DFT results

PET-OMAD-S (machine-learned potential) predicts that InAuZr (#186) (remark: without LO-TO splitting) has a top zone-centre optical mode of 189 cm-1. r2SCAN+D3(BJ) predicts that SnPdTe4 (#12) (remark: without LO-TO splitting) has a top zone-centre optical mode of 189 cm-1. MACE-MPA-0 (machine-learned potential) gives Ni5Ag (P4/mmm) (remark: without LO-TO splitting) a top zone-centre optical mode of 254 cm-1. MACE-MPA-0 (machine-learned potential) predicts that Al2RhFe (#123) (remark: without LO-TO splitting) has a top zone-centre optical mode of 331 cm-1. r2SCAN+rVV10 gives ordered MoS0.5Te1.5 (#164) (biaxially strained by -2% in the (0001) plane) (remark: without LO-TO splitting) a top zone-centre optical mode of 410 cm-1. PBEsol+SOC gives cubic cesium lead chloride (remark: without LO-TO splitting) a top zone-centre optical mode of 126 cm-1. MACE-MPA-0 (machine-learned potential) predicts that Be2GePbP4 (I-4) (remark: without LO-TO splitting) has a top zone-centre optical mode of 584 cm-1. vdW-DF2 gives AlAg2 (#65) (remark: without LO-TO splitting) a top zone-centre optical mode of 177 cm-1.